Computed values

formula; symmetry; case; observed; method; computed energy gap [eV]
monoclinic arsenic selenide; P2₁/c; -1% axial strain in the [001] direction; unstrained As2Se3 (P21/c): band gap 1.85 eV; HSE06+D3(BJ); 1.68
Li2LaAlO4; I-42m; +0.8% biaxial strain in the (110) plane; -; r2SCAN meta-GGA; 5.27